Simulation summary

Compound; Symmetry; Theory; Formation energy [eV atom⁻¹]
K3Cd2F7; Cmc21; r²SCAN; -2.74
Hg2Te2SO8; C2/c; HSE; -0.94